DFT results

Within r²SCAN, La3Pd7Ge4 (#71) is found to have a width of the energy window where the principal components of Re ε differ in sign of 0.00 eV, a metric chroma (C*) of 2, a L* of 74, an a* of 2, a CIELAB yellow-blue coordinate b* of 1 and a lowest plasma energy E_p over electric-field directions of 1.99 eV. Within HSE, NaHg2O2I (#180) is found to have an n-channel DIBL coefficient of 51 mV/V, an electron mobility μ_e in the channel direction of 34.3 cm² V⁻¹ s⁻¹, a polar optical phonon scattering rate of channel electrons of 150.6 per ps and a sub-threshold swing S of the n-type device of 70 mV per decade. Within r²SCAN, Ti6Al2C (#164) is found to have an RMS Fermi velocity v_F,rms of 1.70 10⁵ m/s, a plasma energy along the a direction of 1.48 eV, a b-axis plasma frequency of 1.48 eV and a plasma frequency for light polarized along c of 2.64 eV. Rb2TiCl4F2 (#12) was studied in r2SCANh, where its heat of formation equals -2.60 eV atom⁻¹.